According to r2SCAN meta-GGA, an interstitial Zr atom in amorphous hydrogenated silicon carbonitride, a-SiCN:H, containing 39 at.% H (charge +2 e, most stable site in each amorphous cell, cell-averaged) (remark: this method missed its lab check; the glass is a bond-switching model) has a minimum interatomic distance to Zr of 1.94 Å. At the r2SCAN meta-GGA level, Zr replacing Si at a full screw dislocation in Si (Fd-3m, No. 227) (Burgers vector 1/2⟨110⟩, line along ⟨110⟩, core structure: glide set, reconstructed with a double period, one defect per 15.4 Å of line) shows a nearest-neighbour distance of Zr in the bulk, charge state 0 of 2.54 Å, a Löwdin partial charge of Zr in the bulk for the 0 charge state of 0.62 e and a bulk defect relaxation volume (q = 0) of 6.6 Å³.